Computed values

Formula; Space group; System; Theory; Remark; Result
(1 1 0) tetragonal MgCa₅ surface; P4/mmm; 11.1 Å thick film; DFT-PBEsol; doubtful; near-Fermi-level density of states (DOS, window half-width ≈ 0.2 eV) 1.232 states/eV per atom
(0 0 1) orthorhombic LiKO surface; Cmce; 12.8 Å thick film; r2SCAN+D3(BJ)-ATM; -; surface energy γ 1.1 J m⁻²